Computed values

Hf3Ni3Zn3H2 [P-62m] | r2SCAN | shear modulus G: 60 GPa | elastic modulus: 161 GPa
orthorhombic V2TiMgN4 [Pmma, No. 51] | r2SCAN | shear modulus G: 217 GPa | elastic modulus: 520 GPa
orthorhombic CoWGe [Pnma, No. 62] | r2SCAN | shear modulus G: 86 GPa | elastic modulus: 230 GPa
cubic Ni2ScLu [Fm-3m, No. 225] | r2SCAN | shear modulus G: 44 GPa | elastic modulus: 117 GPa
cubic GaVOs2 [Fm-3m, No. 225] | PBE | shear modulus G: 123 GPa | elastic modulus: 320 GPa
tetragonal ZrN2 [I4/mcm, No. 140] | r2SCAN | shear modulus G: 159 GPa | elastic modulus: 400 GPa
cubic FeMg2H6 [Fm-3m, No. 225] | PBE | shear modulus G: 61 GPa | elastic modulus: 145 GPa
orthorhombic ZnNiLa [Pnma, No. 62] | PBE | shear modulus G: 16.3 GPa | elastic modulus: 45 GPa
hexagonal SnCdBa [P63/mmc, No. 194] | r2SCAN | shear modulus G: 26.1 GPa | elastic modulus: 63 GPa
RbCuF2 [Pa-3], no spin | r2SCAN | shear modulus G: 5 GPa | elastic modulus: 13 GPa
hexagonal Os3V [P63/mmc, No. 194] | PBE | shear modulus G: 164 GPa | elastic modulus: 425 GPa
hexagonal Tc2Zr [P63/mmc, No. 194] | r2SCAN | shear modulus G: 34 GPa | elastic modulus: 98 GPa
MoBeB [Cmcm] | r2SCAN | shear modulus G: 108 GPa | elastic modulus: 278 GPa
orthorhombic NiBaP2 [Cmcm, No. 63] | r2SCAN | shear modulus G: 22 GPa | elastic modulus: 56 GPa
orthorhombic GaPdEu [Pnma, No. 62] | r2SCAN | shear modulus G: 16 GPa | elastic modulus: 44 GPa
tetragonal ErSF [P4/nmm, No. 129] | PBE | shear modulus G: 57 GPa | elastic modulus: 145 GPa
orthorhombic ReVB2 [Amm2, No. 38] | PBE | shear modulus G: 202 GPa | elastic modulus: 502 GPa
hexagonal NbB2 | PBE | shear modulus G: 203 GPa | elastic modulus: 494 GPa; vs expt.: Young's modulus 630 GPa
YBeSi [P63/mmc] | r2SCAN | shear modulus G: 88.8 GPa | elastic modulus: 205 GPa
orthorhombic SnBa2 [Pnma, No. 62] | r2SCAN+rVV10 | shear modulus G: 12 GPa | elastic modulus: 29 GPa
trigonal Al4ZrC4 [P-3m1, No. 164], nonmagnetic calculation | r2SCAN | shear modulus G: 138 GPa | elastic modulus: 331 GPa
tetragonal InAuTe2 [I-42d, No. 122] | r2SCAN+rVV10 | shear modulus G: 15 GPa | elastic modulus: 42 GPa
cubic Ni3Hf3Sb4 [I-43d, No. 220] | r2SCAN+rVV10 | shear modulus G: 75 GPa | elastic modulus: 190 GPa
BaLaF4 [P4/mmm] | r2SCAN | shear modulus G: 30 GPa | elastic modulus: 79 GPa
tetragonal Ni2YP2 [I4/mmm, No. 139] | r2SCAN | shear modulus G: 92 GPa | elastic modulus: 230 GPa
monoclinic Ag5LaBa2S6 [C2/m, No. 12] | r2SCAN+rVV10 | shear modulus G: 24 GPa | elastic modulus: 63 GPa
orthorhombic RbS [Immm, No. 71] | r2SCAN+rVV10 | shear modulus G: 5 GPa | elastic modulus: 14 GPa
orthorhombic Mo2O5 [Cmmm, No. 65] | r2SCAN+U | shear modulus G: 83 GPa | elastic modulus: 220 GPa
tetragonal SnRhBa [P4/nmm, No. 129] | r2SCAN | shear modulus G: 16 GPa | elastic modulus: 41 GPa
CsCl-type RbCl | r2SCAN | shear modulus G: 12 GPa | elastic modulus: 30 GPa; vs expt.: RbCl (cubic, Fm-3m): shear modulus 7.5 GPa (293 K, polycrystal average from single-crystal data), Young's modulus 21 GPa (polycrystal, 293 K)
B2 OsTi | PBE | shear modulus G: 134.3 GPa | elastic modulus: 341 GPa
Na2NiP [P4/nmm] | r2SCAN | shear modulus G: 15 GPa | elastic modulus: 35 GPa